First-principles data

MS-B86bl gives ordered Ca0.25Ba0.75 (space group #225) an electronic density of states near the Fermi level (within about 0.2 eV) of 1.641 states/eV per atom and a Fermi velocity averaged over the Fermi surface of 1.955 10⁵ m/s.